Simulation summary

According to rev-vdW-DF2, Ti2SiTe6 (C2/m) (-2% biaxial strain in the (001) plane) has a cell volume per atom of 27.5 Å3/atom.

At the PBE+U level, Na2MnCoO3 (P212121) shows a cell volume per atom of 13.7 Å3/atom.

According to DFT (PBEsol), HfTa2TiSi4 (Pmm2) has a cell volume per atom of 15.9 Å3/atom.

At the DFT (PBE) level, Al2RuB6 (R-3m) (R-3m order with 42% unlike pairs) shows a cell volume per atom of 8.5 Å3/atom.